Calculated properties

At the r2SCAN with semicore states level, an O atom (bonded to 4 In at 2.13 to 2.33 Å) in amorphous In-Ga-Zn oxide (In:Ga:Zn = 4:1:1) (defect-free, quenched sample 4) (remark: such values missed their lab check; a learned potential made the glass) shows an oxygen-17 quadrupolar coupling C_Q of 2.10 MHz. According to LAK on r2SCAN geometries, an O atom (bonded to 3 In and 1 Zn; 3.85 Å from the defect) at an O vacancy holding one H (charge -1; as H on metal; the missing O was bonded to 4 In; nearest metals In at 1.7 Å, In at 1.9 Å, In at 2.2 Å, In at 3.1 Å and In at 3.7 Å) in non-crystalline In–Ga–Zn oxide with [In]:[Ga]:[Zn] = 10:1:1 (remark: such values missed their lab check; a learned potential made the glass; it may ionize in a larger cell; metals trap two of the electrons, and in HSE06 such forms are almost never as stable as charge +1) has an oxygen-17 quadrupolar coupling C_Q of -2.67 MHz. According to LAK on r2SCAN geometries, an O atom (bonded to 1 In, 1 Ga and 1 Zn; 3.25 Å from the defect) at an O vacancy holding one H (charge +1; as H on metal; the missing O was bonded to 3 In and 1 Zn; nearest metals In at 2.1 Å, In at 2.3 Å, Zn at 2.3 Å, In at 2.4 Å and Zn at 3.2 Å) in non-crystalline In–Ga–Zn oxide with [In]:[Ga]:[Zn] = 4:2:3 (remark: such values missed their lab check; a learned potential made the glass) has an oxygen-17 quadrupolar coupling C_Q of 3.60 MHz. At the r2SCAN level, an O atom (bonded to 1 In and 2 Zn; 3.26 Å from the defect) at an O vacancy (charge +2; the missing O was bonded to 1 In and 3 Zn; nearest metals Zn at 2.0 Å, Zn at 2.0 Å, Zn at 2.3 Å, In at 2.7 Å and In at 3.3 Å) in indium zinc oxide (amorphous, 2 In per 1 Zn) (remark: such values missed their lab check; a learned potential made the glass) shows an oxygen-17 quadrupolar coupling C_Q of 4.20 MHz and an EFG asymmetry parameter η of 0.63. At the HSE06 on r2SCAN geometries level, an O atom (bonded to 3 In and 1 Zn; 3.10 Å from the defect) at an O vacancy holding one H (charge +1; as H on metal; the missing O was bonded to 1 In, 1 Ga and 1 Zn; nearest metals Ga at 1.5 Å, Zn at 2.4 Å, In at 3.3 Å, Zn at 3.4 Å and Zn at 3.4 Å) in low-density a-InGaZnO<sub>4</sub> model with ρ = 5.24 g·cm⁻³ (remark: such values missed their lab check; a learned potential made the glass) shows an oxygen-17 quadrupolar coupling C_Q of 5.40 MHz. According to HSE06 on r2SCAN geometries, an O atom (bonded to 1 Ga and 2 Zn; to 1 Ga and 3 Zn without the defect; 2.71 Å from the defect) at an O vacancy holding one H (charge +1; as H on metal; the missing O was bonded to 1 Ga and 2 Zn; nearest metals Ga at 1.9 Å, Zn at 2.0 Å, Zn at 2.8 Å, Zn at 3.0 Å and Zn at 3.3 Å) in non-crystalline In–Ga–Zn oxide with [In]:[Ga]:[Zn] = 2:1:1 (remark: such values missed their lab check; a learned potential made the glass) has an oxygen-17 quadrupolar coupling C_Q of 5.71 MHz. At the HSE06 on r2SCAN geometries level, an O atom (bonded to 3 Ga; 2.93 Å from the defect) at interstitial H (charge +1; as a hydroxyl; nearest metals Ga at 2.4 Å, Ga at 2.5 Å, Ga at 2.7 Å, Ga at 3.1 Å and Ga at 3.3 Å) in Ga<sub>2</sub>O<sub>3</sub> with an amorphous structure (remark: such values missed their lab check; a learned potential made the glass; includes a lasting rearrangement of the glass) shows an oxygen-17 quadrupolar coupling C_Q of 6.04 MHz. At the HSE06 on r2SCAN geometries level, an O atom (bonded to 1 In and 2 Ga; 3.35 Å from the defect) at an O vacancy (charge +2; the missing O was bonded to 1 In, 1 Ga and 2 Zn; nearest metals Zn at 2.4 Å, Zn at 2.4 Å, Ga at 2.6 Å, Zn at 3.3 Å and Ga at 3.4 Å) in non-crystalline In–Ga–Zn oxide with [In]:[Ga]:[Zn] = 1:1:2 (remark: such values missed their lab check; a learned potential made the glass; includes a lasting rearrangement of the glass) shows an oxygen-17 quadrupolar coupling C_Q of 5.10 MHz. At the HSE06 on r2SCAN geometries level, an O atom (bonded to 3 In; 3.13 Å from the defect) at an O vacancy holding one H (charge +1; as H on metal; the missing O was bonded to 4 In; nearest metals In at 1.8 Å, In at 2.6 Å, In at 2.6 Å, In at 3.6 Å and In at 3.6 Å) in In<sub>2</sub>O<sub>3</sub> with an amorphous structure (remark: such values missed their lab check; a learned potential made the glass; includes a lasting rearrangement of the glass) shows an oxygen-17 quadrupolar coupling C_Q of 4.91 MHz. According to HSE06 on r2SCAN geometries, an O atom (bonded to 1 Ga and 2 Zn; to 1 Ga and 3 Zn without the defect; 3.04 Å from the defect) at interstitial H (charge -1; as H on metal; nearest metals Zn at 1.7 Å, Zn at 2.0 Å, Zn at 2.2 Å, Zn at 3.0 Å and Ga at 3.2 Å) in gallium zinc oxide (amorphous, 1 Ga per 5 Zn) (remark: such values missed their lab check; a learned potential made the glass; usually not the lowest form at this charge) has an oxygen-17 quadrupolar coupling C_Q of 3.11 MHz. According to HSE06 on r2SCAN geometries, an O atom (bonded to 3 Ga at 1.85 to 1.96 Å) in indium gallium oxide (amorphous, 1 In per 5 Ga) (quenched structure 2, no defects) (remark: such values missed their lab check; a learned potential made the glass) has an oxygen-17 quadrupolar coupling C_Q of 4.09 MHz. According to HSE06 on r2SCAN geometries, an O atom (bonded to 1 In, 2 Ga and 1 Zn; 2.83 Å from the defect) at an O vacancy holding one H (charge -1; as H on metal; the missing O was bonded to 3 Ga and 1 Zn; nearest metals Ga at 2.0 Å, Ga at 2.2 Å, Ga at 2.4 Å, Zn at 2.4 Å and Ga at 3.0 Å) in non-crystalline In–Ga–Zn oxide with [In]:[Ga]:[Zn] = 1:3:2 (remark: such values missed their lab check; a learned potential made the glass; it may ionize in a larger cell; metals trap two of the electrons, and in HSE06 such forms are almost never as stable as charge +1; includes a lasting rearrangement of the glass) has an oxygen-17 quadrupolar coupling C_Q of 1.65 MHz. According to LAK on r2SCAN geometries, an O atom (bonded to 2 In and 1 Ga; 3.75 Å from the defect) at interstitial H (charge -1; as a hydroxyl; nearest metals In at 2.6 Å, Ga at 2.8 Å, Ga at 2.8 Å, In at 2.9 Å and Ga at 3.0 Å) in indium gallium oxide (amorphous, 3 In per 1 Ga) (remark: such values missed their lab check; a learned potential made the glass; it may ionize in a larger cell; metals trap two of the electrons, and in HSE06 such forms are almost never as stable as charge +1) has an oxygen-17 quadrupolar coupling C_Q of 4.71 MHz. At the r2SCAN with semicore states level, an O atom (bonded to 3 In and 1 Ga at 1.83 to 2.61 Å) in non-crystalline In–Ga–Zn oxide with [In]:[Ga]:[Zn] = 2:2:1 (quenched structure 4, no defects) (remark: such values missed their lab check; a learned potential made the glass; the sign means little, as η is near 1) shows an oxygen-17 quadrupolar coupling C_Q of -2.72 MHz. At the LAK on r2SCAN geometries level, an O atom (bonded to 3 In and 1 Zn at 2.14 to 2.26 Å) in indium zinc oxide (amorphous, 1 In per 5 Zn) (quenched structure 2, no defects) (remark: such values missed their lab check; a learned potential made the glass) shows an oxygen-17 quadrupolar coupling C_Q of 3.14 MHz. At the LAK on r2SCAN geometries level, an O atom (bonded to 3 In and 1 Zn; 3.29 Å from the defect) at interstitial H (charge -1; as H on metal; nearest metals In at 1.7 Å, In at 2.1 Å, In at 3.1 Å, In at 3.5 Å and Ga at 4.0 Å) in non-crystalline In–Ga–Zn oxide with [In]:[Ga]:[Zn] = 3:1:1 (remark: such values missed their lab check; a learned potential made the glass; usually not the lowest form at this charge; includes a lasting rearrangement of the glass) shows an oxygen-17 quadrupolar coupling C_Q of -1.29 MHz. At the r2SCAN level, an O atom (bonded to 3 In and 1 Ga; 2.59 Å from the defect) at interstitial H (charge -1; as a hydroxyl; nearest metals Ga at 2.3 Å, In at 2.5 Å, In at 2.7 Å, In at 2.7 Å and In at 2.9 Å) in indium gallium oxide (amorphous, 1 In per 1 Ga) (remark: such values missed their lab check; a learned potential made the glass; metals trap two of the electrons, and in HSE06 such forms are almost never as stable as charge +1) shows an oxygen-17 quadrupolar coupling C_Q of 4.67 MHz and an EFG asymmetry parameter η of 0.41. According to LAK on r2SCAN geometries, an O atom (bonded to 1 In and 2 Ga; 2.83 Å from the defect) at an O vacancy (charge 0; the missing O was bonded to 2 Ga and 1 Zn; nearest metals Zn at 1.6 Å, Ga at 1.6 Å, Ga at 1.6 Å, Ga at 3.1 Å and Ga at 3.3 Å) in non-crystalline In–Ga–Zn oxide with [In]:[Ga]:[Zn] = 1:2:1 (remark: such values missed their lab check; a learned potential made the glass) has an oxygen-17 quadrupolar coupling C_Q of 5.04 MHz. According to r2SCAN, an O atom (bonded to 4 Zn; 2.58 Å from the defect) at an O vacancy holding one H (charge +1; as H on metal; the missing O was bonded to 1 In and 3 Zn; nearest metals Zn at 1.9 Å, In at 2.1 Å, Zn at 2.3 Å, Zn at 2.8 Å and Zn at 3.2 Å) in indium zinc oxide (amorphous, 1 In per 3 Zn) (remark: such values missed their lab check; a learned potential made the glass) has an oxygen-17 quadrupolar coupling C_Q of -1.95 MHz and an EFG asymmetry parameter η of 0.55. At the r2SCAN level, an O atom (bonded to 3 Ga at 1.90 to 1.91 Å) in amorphous In-Ga-Zn oxide (In:Ga:Zn = 2:3:1) (defect-free, quenched sample 1) (remark: such values missed their lab check; a learned potential made the glass) shows an oxygen-17 quadrupolar coupling C_Q of 6.23 MHz and an EFG asymmetry parameter η of 0.23. According to HSE06 on r2SCAN geometries, an O atom (bonded to 2 In and 2 Ga; 3.61 Å from the defect) at interstitial H (charge +1; as a hydroxyl; nearest metals Zn at 2.4 Å, Ga at 2.5 Å, In at 2.6 Å, In at 2.9 Å and Ga at 3.0 Å) in non-crystalline In–Ga–Zn oxide with [In]:[Ga]:[Zn] = 3:2:1 (remark: such values missed their lab check; a learned potential made the glass) has an oxygen-17 quadrupolar coupling C_Q of -2.80 MHz. According to r2SCAN with semicore states, an O atom (bonded to 1 In and 3 Zn at 1.98 to 2.10 Å) in indium zinc oxide (amorphous, 1 In per 1 Zn) (quenched structure 3, no defects) (remark: such values missed their lab check; a learned potential made the glass; the sign means little, as η is near 1) has an oxygen-17 quadrupolar coupling C_Q of 2.09 MHz. According to LAK on r2SCAN geometries, an O atom (bonded to 3 In and 1 Ga; 3.13 Å from the defect) at an O vacancy (charge 0; the missing O was bonded to 3 In and 1 Zn; nearest metals In at 1.7 Å, In at 1.8 Å, In at 2.7 Å, Zn at 2.7 Å and In at 3.6 Å) in non-crystalline In–Ga–Zn oxide with [In]:[Ga]:[Zn] = 5:1:3 (remark: such values missed their lab check; a learned potential made the glass; the sign means little, as η is near 1) has an oxygen-17 quadrupolar coupling C_Q of -2.27 MHz. According to LAK on r2SCAN geometries, an O atom (bonded to 1 In, 1 Ga and 2 Zn; 3.18 Å from the defect) at an O vacancy holding one H (charge -1; as H on metal; the missing O was bonded to 2 In and 1 Zn; nearest metals Zn at 1.8 Å, In at 2.1 Å, In at 2.3 Å, In at 3.3 Å and In at 3.4 Å) in amorphous In-Ga-Zn oxide (In:Ga:Zn = 2:1:3) (remark: such values missed their lab check; a learned potential made the glass; metals trap two of the electrons, and in HSE06 such forms are almost never as stable as charge +1; includes a lasting rearrangement of the glass) has an oxygen-17 quadrupolar coupling C_Q of -1.50 MHz. At the r2SCAN with semicore states level, an O atom (bonded to 3 In and 1 Zn at 2.10 to 2.19 Å) in non-crystalline In–Ga–Zn oxide with [In]:[Ga]:[Zn] = 3:1:2 (quenched structure 3, no defects) (remark: such values missed their lab check; a learned potential made the glass) shows an oxygen-17 quadrupolar coupling C_Q of -1.20 MHz. At the HSE06 on r2SCAN geometries level, an O atom (bonded to 2 Ga and 1 Zn; to 2 Ga and 2 Zn without the defect; 2.88 Å from the defect) at an O vacancy holding one H (charge +1; as H on metal; the missing O was bonded to 2 Ga and 1 Zn; nearest metals Ga at 1.8 Å, Zn at 2.2 Å, Ga at 2.8 Å, Ga at 3.1 Å and Ga at 3.3 Å) in gallium zinc oxide (amorphous, 2 Ga per 1 Zn) (remark: such values missed their lab check; a learned potential made the glass) shows an oxygen-17 quadrupolar coupling C_Q of 4.24 MHz.